## interstitial H at the coincidence interface of C54 TiSi2(001) with two sheets of graphene, one solute atom per 0.59 nm², matched at 1:4 surface cells, rotated by 0.1°, graphene strained by -2.8% and -3.4%, with a the shortest axis and c the longest
r2SCAN+rVV10 results
remark: not checked against measurements; an idealized interface, with no sites tried inside the graphene
free-surface segregation energy from an interstitial site in bulk TiSi2 (negative if bound) (solute on the graphene fracture surface): 0.94 eV

## interstitial F at the metastable form of the coincidence interface of C54 TiSi2(001) with N-terminated wurtzite AlN(000-1), one solute atom per 0.79 nm², matched at 4:9 surface cells, rotated by 0.1°, AlN strained by 2.5% and 1.9%, with a the shortest axis and c the longest
DFT-r2SCAN results
remark: not checked against measurements; an idealized interface, with no sites tried inside the AlN; the clean interface may be only metastable; a lower, rearranged form on a fracture surface isn't counted; the conductor would break within itself first
surface segregation energy of an interstitial solute from bulk TiSi2 onto the TiSi2 fracture surface (< 0 when bound): -4.74 eV

## interstitial B at the coincidence interface of C54 TiSi2(001) with Ta-terminated WC-type TaN(0001), one solute in every 1.38 nm², 7:19 surface cells coincident, 4.2° twist, TaN lattice strained by -1.2% and -1.8%, axes ordered from a (shortest) to c (longest)
DFT-r2SCAN results
remark: not checked against measurements; an idealized interface, with no sites tried inside the TaN; the host has moments that may be an artifact; the conductor would break within itself first
ΔEFS of an interstitial solute, bulk TiSi2 site to TaN fracture surface (negative if bound): -0.57 eV

## interstitial H at the coherent interface of C54 TiSi2(001) with O-terminated α-quartz SiO2(0001), one solute atom per 0.59 nm², matched at 1:1 surface cells, rotated by 0.1°, SiO2 strained by -2.9% and -3.4%, with a the shortest axis and c the longest
DFT-r2SCAN results
remark: not checked against measurements; an idealized interface, with no sites tried inside the SiO2; the host has moments that may be an artifact; the conductor would break within itself first; the fracture surfaces are metastable; the bare oxygen-rich face may have a lower form
surface segregation energy of an interstitial solute from bulk TiSi2 onto the TiSi2 fracture surface (< 0 when bound): -1.11 eV

## interstitial C at the metastable form of the coincidence interface of C54 TiSi2(001) with N-terminated TiN(111), one solute in every 1.38 nm², 7:19 surface cells coincident, 4.2° twist, TiN lattice strained by -3.1% and -3.6%, axes ordered from a (shortest) to c (longest)
DFT-r2SCAN results
remark: not checked against measurements; an idealized interface, with no sites tried inside the TiN; the clean interface may be only metastable; the fracture surfaces are metastable; the host has moments that may be an artifact; the conductor would break within itself first
ΔEFS of an interstitial solute, bulk TiSi2 site to TiN fracture surface (negative if bound): -2.20 eV

## interstitial B at the coincidence interface of C54 TiSi2(001) with bcc Ta(110), one solute per 1.18 nm² of interface, 6:15 commensurate surface cells, twist angle 10.7°, in-plane strains of 1.6% and 0.2% in Ta, axes chosen so that a < b < c
DFT-r2SCAN results
remark: not checked against measurements; an idealized interface, with no sites tried inside the Ta; the conductor would break within itself first
surface segregation energy of an interstitial solute from bulk TiSi2 onto the TiSi2 fracture surface (< 0 when bound): -0.77 eV